formula & space group & case & functional & remark & result \\
\hline
InAgMg2Se4 & I-42m, tetragonal & under biaxial strain of +0.75% in the (100) plane & PBEsol & - & energy relative to the unstrained cell 0.361 meV/atom; mean in-plane stress, positive in tension 0.288 GPa \\
AlGaScN3 & P3m1, trigonal & +1% strain along [1-100], no Poisson relaxation & r2SCAN & - & energy relative to the unstrained cell 1.372 meV/atom; uniaxial stress, positive in tension 4.755 GPa \\
Mn2CaAs2 & P-3m1, trigonal & (0001) biaxial strain, ε_∥ = +3%, ε_⊥ = 0 & SevenNet-l3i5 (machine-learned potential) & not the ground state & energy relative to the unstrained cell 12.84 meV/atom; mean in-plane stress, positive in tension 3.113 GPa \\
BiTaLi2O6 & R3, rhombohedral & under biaxial strain of +1% in the (0001) plane & PBEsol & - & energy relative to the unstrained cell 1.424 meV/atom; mean in-plane stress, positive in tension 2.045 GPa \\
2H-AlAgO2 & - & under biaxial strain of +0.75% in the (11-20) plane & PBEsol & - & energy relative to the unstrained cell 1.620 meV/atom; mean in-plane stress, positive in tension 3.115 GPa \\
hexagonal ZnSe & - & +1% [1-100] uniaxial strain & PBEsol & - & energy relative to the unstrained cell 0.364 meV/atom; uniaxial stress, positive in tension 0.782 GPa \\
ZnHgS2 & Pna21, orthorhombic & under biaxial strain of +2% in the (001) plane & optB88-vdW & - & energy relative to the unstrained cell 5.916 meV/atom; mean in-plane stress, positive in tension 1.990 GPa \\
wolframite-type TaScO4 & - & +2% strain along [100], no Poisson relaxation & PET-OMat-S+D3(BJ) (machine-learned potential) & - & energy relative to the unstrained cell 3.992 meV/atom; uniaxial stress, positive in tension 5.397 GPa \\